Simulation summary

With r2SCAN, we obtain for ZnAgGaTe3 [Cm] a mean distance d_avg of the 4 nearest atoms from the Zn site of 2.649 Å.
With r2SCAN, we obtain for Zn3BiClI2 [Pm] a mean distance d_avg of the 4 nearest atoms from the Zn site of 2.648 Å.
With r2SCAN, we obtain for Zn2As3Br [C2/c] a mean distance d_avg of the 4 nearest atoms from the Zn site of 2.504 Å.
Calculations on Sr2Ca2Zn2P2BiSb [Cm] with HSE06 yield a mean distance d_avg of the 4 nearest atoms from the Zn site of 2.696 Å.